At the r2SCAN level, ZrRu3O8 (Immm) (on the lattice of TiRu3O8) shows a DOS near E_F (about ±0.4 eV) of 0.587 states/eV per atom.
According to PBEsol, Au3La4Ge (Pmm2) has a DOS near E_F (about ±0.4 eV) of 0.923 states/eV per atom.
At the r2SCAN level, Ga2AlPdSr2 (P-6m2) shows a DOS near E_F (about ±0.4 eV) of 0.571 states/eV per atom and an energy of mixing ΔE_mix (reference states: Sr2PdGa3 and Sr2PdAl3, both in space group P-6m2) of -0.856 meV atom⁻¹.
At the r2SCAN level, InTaSe4 (P2/c) shows a DOS near E_F (about ±0.4 eV) of 0.129 states/eV per atom.
At the PBEsol level, Pt2GeSi (Pmn2_1) shows a DOS near E_F (about ±0.4 eV) of 0.258 states/eV per atom, a Hill shear modulus of 66.70 GPa, an E_VRH of 178.2 GPa, a Γ-point frequency of the computational cell's topmost phonon branch of 389.9 cm⁻¹, a ν (Hill average) of 0.336 and a longitudinal sound velocity v_l (polycrystalline) of 4.537 km/s.
According to PBEsol, AlLu (Pm-3m) has a DOS near E_F (about ±0.4 eV) of 0.445 states/eV per atom and a Γ-point frequency of the computational cell's topmost phonon branch of 267.2 cm⁻¹.
At the HSE12s level, SnGeSi8C2 (Cm) shows a DOS near E_F (about ±0.4 eV) of 0.115 states/eV per atom and an energy of mixing ΔE_mix (reference states: GeSi4C and SnSi4C, both in space group P3m1) of 9.210 meV atom⁻¹.
According to r2SCAN, TaSbAs (P1) has a DOS near E_F (about ±0.4 eV) of 0.125 states/eV per atom and an energy of mixing ΔE_mix (reference states: TaAs2 and TaSb2, both in space group C2/m) of 36.80 meV atom⁻¹.